Calculated properties

Q: What does DFT-r2SCAN give for the (010) surface of CsK4 (C2/m) (7.4 Å film)?
A: The WF is 2.24 eV.

Q: What does DFT-PBE give for a (010) slab of Mg2SrBa (Cm, No. 8) (8.1 Å slab)?
A: The DOS near EF (about ±0.2 eV) is 0.983 states/eV per atom.

Task: estimate the DFT-PBE result for the (11-20) surface of InGaPSb (R3m) (6.4 Å film).
Answer: conduction band minimum below the vacuum level 4.64 eV

Task: estimate the DFT-PBE result for neutral As_Ga (next to 4 Sb) in AlGa2AsSb2 (Imm2, No. 44) (simulation box of 30 atoms).
Answer: mean radial displacement of the defect's first coordination shell (positive outward) 0.111 Å and largest displacement magnitude among host-lattice atoms 0.126 Å

Task: estimate the DFT-PBEsol result for a (001) slab of fcc iridium (3.8 Å slab).
Answer: DOS near EF (about ±0.2 eV) 1.805 states/eV per atom

Q: What does DFT-HSE06 give for Cl_O (next to 1 Ta and 2 V) in VTaO4 (Cmmm, No. 65) (12.5% Cl-doped) (remark: doubtful: the cells may differ in a second way, such as a distortion that only some of them made, so their differences needn't come from the stated change)?
A: The net μ_spin per cell is 1.001 μB and the maximum atom-resolved spin moment is 0.474 μB.

Experimentally, Sb2Se3 (Pnma) has an electron affinity of 4.15 eV.
Task: estimate the DFT (LDA) result for a two-dimensional crystal of antimony triselenide (Pnma, No. 62) (layer number N = 1).
Answer: conduction band minimum below the vacuum level 4.51 eV

Q: What does DFT-PBE give for neutral C_i in Fe3Mn3Ge2 (Amm2, No. 38) (32-atom supercell, elemental reference states)?
A: The formation energy is 0.06 eV.

Q: What does rev-vdW-DF2 give for a two-dimensional crystal of MoWSe2Te2 (Pm, No. 6) (layer number N = 1)?
A: The conduction band minimum below the vacuum level is 3.84 eV.

Q: What does DFT (LDA) give for a (111) surface slab of InSc3 (film thickness ~8 Å)?
A: The DOS near EF (about ±0.2 eV) is 1.677 states/eV per atom.

Q: What does DFT-PBEsol give for neutral V_O (site 3 of 4) in Zn5CdO6 (R3, No. 146) (24-atom supercell, elemental reference states)?
A: The formation energy is 3.99 eV.

Q: What does rSCAN give for Cl_O (site 1 of 2) in Al3GaO6 (R3, No. 146) (substitution level 1/24) (remark: doubtful: it includes the strain energy of another functional's geometry)?
A: The substitution energy E_sub is 8.17 eV.

Q: What does DFT-PBEsol give for Mg6S4TeSe (P3, No. 143)?
A: The average volume per atom is 24.6 Å^3/atom.

Q: What does DFT-r2SCAN give for a two-dimensional crystal of Cr2AsPS8?
A: The net spin moment is 0.50 μ_B/atom.

Q: What does DFT-PBE give for Hf_Nb in BiNbLi2O6 (R3, No. 146) (substitution level 1/4)?
A: The net μ_spin per cell is 1 μB and the maximum atom-resolved spin moment is 0.111 μB.

Q: What does PET-OMat-S (machine-learned potential) give for InAl3P2As2 (Pm, No. 6)?
A: The bulk modulus B is 69 GPa.

Task: estimate the DFT-PBEsol result for Bi2RbCsF8 (P2/m, No. 10).
Answer: orientationally averaged electronic relative permittivity εr,∞ 2.788

Task: estimate the DFT-PBE result for MoZr3N4 (P-6m2, No. 187).
Answer: a 3.109 Å and unit cell dimension c 11.06 Å

Task: estimate the PET-OMat-S (machine-learned potential) result for neutral V_Y (site 1 of 2) in AlSc2YN4 (P2, No. 3) (32-atom supercell, elemental reference states).
Answer: formation energy 8.15 eV

Q: What does DFT-PBE give for a (110) slab of NiPtCoFe (P4mm, No. 99) (7.3 Å slab)?
A: The DOS near EF (about ±0.2 eV) is 0.994 states/eV per atom, the spin polarization around the Fermi energy is -57.54 % and the maximum atom-resolved spin moment is 3.085 μB.

Q: What does LAK give for cadmium metastannate (C2/m, No. 12) (remark: doubtful: it includes the strain energy of another functional's geometry)?
A: The formation energy per atom is -1.70 eV atom⁻¹.

Q: What does DFT (LDA) give for a (11-20) slab of GaInAs2 (P3m1, No. 156) (6.2 Å slab)?
A: The conduction band minimum below the vacuum level is 4.63 eV.

Q: What does DFT (LDA) give for neutral In_Sb in zincblende indium antimonide (F-43m, No. 216) (simulation box of 32 atoms)?
A: The mean radial displacement of the defect's first coordination shell (positive outward) is -0.059 Å and the largest displacement magnitude among host-lattice atoms is 0.059 Å.

Task: estimate the DFT-PBE result for As_Te (site 4 of 4) in a sheet of MoWTe4 (6.25% As-doped).
Answer: DOS near EF (about ±0.4 eV) 0.305 states/eV per atom